With r2SCAN, we obtain for an O vacancy occupied by a single H atom in a-SnO2 (Sn–H–Sn bridge in charge state -1, bonds of 1.71 and 2.26 Å, min. H···O separation 2.30 Å) (remark: a learned potential made the glass; this method's wavenumbers just missed their lab check) a highest harmonic wavenumber of H of 1881 cm-1 and a Bader charge of H of -0.39 e.
With r2SCAN, we obtain for an O atom (bonded to 1 Ga and 2 Zn; 2.64 Å from the defect) at an O vacancy (charge +2; the missing O was bonded to 2 In and 2 Zn; nearest metals In at 2.3 Å, In at 2.5 Å, Zn at 2.5 Å, Zn at 2.7 Å and Zn at 2.8 Å) in a-InGaZnO (In:Ga:Zn = 5:1:3) (remark: such values missed their lab check; a learned potential made the glass; includes a lasting rearrangement of the glass) a quadrupole coupling C_Q of ¹⁷O of -2.70 MHz and a field-gradient asymmetry η of 0.78.